Simulation summary

formula	space group	system	functional	volume per atom [Å³/atom]
monoclinic Zr2Ti2Si3Ge	Pm, #6	-	DFT-LDA	15.9
TiTaW2Co12	Amm2	-0.75% biaxial strain in the (001) plane	PET-OMat-S (machine-learned potential)	11.5